Computed values

With ωB97M-V//ωB97X-D3(BJ), we obtain for gaseous TiMe3 (name: trimethyltitanium) (remark: not checked against measurements) an IE_v of 7.43 eV, an AIE of 6.99 eV and an EA_vert of 0.19 eV.